At the TASK level, Zn_Hf near the a-HfO2/a-InGaZn4O7 interface (1.9 Å into the amorphous HfO2 from interface 2, at a site bonded to 8 O) (remark: one site in one model; a metastable level in HSE06; involves a charge at which the stack's own anions bond to each other; not converged with the cell's size; a charge may be bound only by the small cell; the same calculation in HSE06 missed its lab check) shows a thermodynamic charge-state transition energy (0/-1) measured from the valence band top of amorphous InGaZn4O7 of 1.51 eV. At the DFT (r2SCAN) level, N_O with added H near the a-Al2O3/a-InGaZn4O7 interface (2.2 Å into the amorphous InGaZn4O7 from interface 1) (remark: one site in one model; the glass itself may hold the carrier; the passivant doesn't stay bonded at the defect; includes a wider rearrangement of the stack; its depth differs with its charge; the same calculation in HSE06 missed its lab check) shows a thermodynamic charge-state transition energy (+5/+1) measured from the valence band top of amorphous InGaZn4O7 of 0.29 eV and a thermodynamic charge-state transition energy (+5/0) measured from the valence band top of amorphous InGaZn4O7 of 0.33 eV.